First-principles data

CeNF in P4/nmm
functional: r2SCAN
volume: 14.6 Å³/atom

Y5Rh2 in C2/c
functional: r2SCAN
mean Bader charge (Y): 1.18 e
mean Bader charge (Rh): -2.94 e

RbLi2O3H3 in P21/m
functional: HSE06
calculated least direct gap: 6.40 eV
calculated band gap with spin-orbit coupling: 6.40 eV

Tl2PaCl7 in C2/c
functional: r2SCAN+rVV10
energy above hull: 0.0 meV/atom
cohesive energy: 3.89 eV/atom
density: 5.41 g/cm³
formation energy with spin-orbit coupling: -1.783 eV/atom

C2AS in P21
functional: r2SCAN
electron mass (along c): 0.46 m_e
electron mass (along b): 0.46 m_e
electron mass (normal to the bc plane): 0.53 m_e

C14H16N2O6S2 in P21/c
functional: r2SCAN+rVV10
mean Bader charge (C): 0.37 e
mean Bader charge (H): 0.15 e
mean Bader charge (O): -1.26 e
mean Bader charge (N): -1.33 e
mean Bader charge (S): 1.26 e

LaAuIn4 in Cmcm
functional: r2SCAN
plasma frequency: 4.23 eV
rms Fermi velocity: 6.74 ×10⁵ m/s
resistivity times mean free path: 20.1 ×10⁻¹⁶ Ω m²
lowest plasma frequency: 3.79 eV
highest plasma frequency: 4.50 eV
resistivity times mean free path along best axis: 18.3 ×10⁻¹⁶ Ω m²

Sr2CeCrO6 in P21/c
functional: r2SCAN+U
electron mass (normal to the ab plane): 6.6 m_e
electron mass (along b): 18 m_e